Calculations on GeRu<sub>2</sub>O<sub>7</sub> (C2/c, No. 15) with r2SCAN+rVV10 yield a largest atomic moment of 0.99 μB, a magnetisation of 0.00 T and a lead of parallel spins over the best other order of -145 meV per magnetic atom.